First-principles data

formula	symmetry	case	functional	remark	result
FeRh2In	R-3m	+2% biaxial strain in the (0001) plane	PBEsol+DMFT	not the ground state	largest lasting moment of a d shell in the paramagnet 3.059 μB; largest instantaneous moment of a d shell 3.168 μB
VMn2Al	I4/mmm	-	DFT-r2SCAN	doubtful	volume 13.9 Å³ per atom